Computed values

Compound  Space group  System  Method  Remark  Result
C3 Si1  No. 115  -  PET-OMat-S (machine-learned potential)  -  bulk modulus 263 GPa
C1 Si5  No. 119  (1 0 0)-oriented surface, 3.6 Å film, hydrogen-capped  GGA-PBEsol  -  surface energy relative to the bulk and H2 molecules -0.136 J/m²
ordered Mg0.5Cd0.5Se0.75Te0.25  No. 156  -  HSE06@PBE  -  calculated band gap 1.64 eV
Ga2 Li3  No. 166  (11-20)-oriented surface, 8.7 Å film  GGA-PBEsol  -  surface energy 0.84 J/m²
Mo2 N5 Ta1 W2  No. 156  -  GGA-PBE  -  lattice constant a 2.893 Å; lattice constant c 14.36 Å
NbSi2C3  R3  B substituting for C (site 2 of 4), 1 in 12  GGA-PBE  -  lattice constant a 5.540 Å; lattice constant c 16.10 Å; mean distance from the doped site to its 4 nearest neighbours 2.047 Å; change in volume per atom 1.280 %
ordered Cd0.5Zn0.5S  -  film with its surfaces parallel to the (11-20) planes, about 8 Å thick (on the ordered crystal's own axes)  GGA-PBEsol  -  lattice constant a 6.518 Å; lattice constant b 6.811 Å; mean distance to the nearest neighbour 2.328 Å; height between the outermost atoms 6.570 Å
CaMgO4  P21/c  (001) surface, 5.2 Å film  GGA-PBEsol  -  ionization potential 4.69 eV
Sn1 Te2 Zn1  No. 160  free-standing 2D crystal, 1 layer  DFT-LDA  doubtful  electron affinity 4.85 eV
In1 O8 Sc3 Zn2  No. 8  neutral Sc vacancy (VSc) (site 1 of 3), 28-atom cell  GGA-PBEsol  -  net spin moment of the cell 3 μB; largest spin moment on one atom 0.225 μB
Ag1 Cr1 Te2  No. 160  (11-20)-oriented surface, 8.2 Å film  GGA-PBE  -  surface energy 0.33 J/m²
Cl6 Si1 Zn1  -  free-standing 2D crystal  GGA-PBE  -  lattice constant a 6.106 Å; mean distance to the nearest neighbour 2.269 Å; height between the outermost atoms 2.628 Å; mean distance from Si to its 6 nearest neighbours 2.240 Å
Cu3Au-type HfIr3  -  (1 1 1)-oriented surface, 4.5 Å film  GGA-PBE  -  work function 4.62 eV
Nb1 Se2 Te2 W1  No. 187  -  r2SCAN meta-GGA  doubtful  density of states within about 0.4 eV of the Fermi level 0.482 states/eV per atom
thortveitite-type Mg2As2O7  C2/m  (110) surface, 5.2 Å film  PBE+D3  -  electron affinity 4.15 eV
4H-zinc sulfide  -  (10-10)-oriented surface, 10.0 Å film  PBEsol+D3  doubtful: it includes the strain energy of another functional's geometry  surface energy 0.89 J/m²
La1 Ru3 Si2  No. 191  La-site Ba (BaLa), 1 in 9  DFT-LDA  -  density of states within about 0.4 eV of the Fermi level 0.582 states/eV per atom
Bi1 Fe1 O6 Ru1 Ti1  No. 146  -  r2SCAN meta-GGA  doubtful: it includes the strain energy of another functional's geometry  energy of mixing from TiBiRu2O6 and TiBiFe2O6 in the R3 structure -11.07 meV/atom
Al4 Cu1 Mn1  No. 97  neutral Mn-on-Al antisite defect (MnAl), 24-atom cell  GGA-PBE  -  density of states within about 0.4 eV of the Fermi level 0.476 states/eV per atom; spin polarisation near the Fermi level 18.55 %; net spin moment of the cell 7.192 μB; largest spin moment on one atom 3.481 μB
ordered In0.5Ga0.5AlO3  No. 8  In-site Si (SiIn), 1 in 4  GGA-PBEsol  -  lattice constant a 12.28 Å; lattice constant b 3.040 Å; lattice constant c 5.838 Å; mean distance from the doped site to its 6 nearest neighbours 1.833 Å; change in volume per atom -2.367 %
I-copper tungsten sulfide  -  free-standing 2D crystal, 2 layers  r2SCAN+rVV10  -  ionization potential 5.89 eV
ordered MnCoAl1.5In0.5  No. 69  -  DFT-LDA  doubtful  density of states within about 0.4 eV of the Fermi level 0.812 states/eV per atom; spin polarisation near the Fermi level -29.41 %; largest spin moment on one atom 2.314 μB
O3-type sodium cobalt oxide  -  O-site Cl (ClO), 25% Cl  GGA-PBE  doubtful: the run may have ended in a false, metastable or unconverged electronic or spin state  net spin moment of the cell 7 μB; largest spin moment on one atom 2.788 μB
C4 Si2 Ta1 Ti5  No. 156  Si-site Ga (GaSi) (12-fold site), 25% Ga  GGA-PBEsol  -  density of states within about 0.4 eV of the Fermi level 0.306 states/eV per atom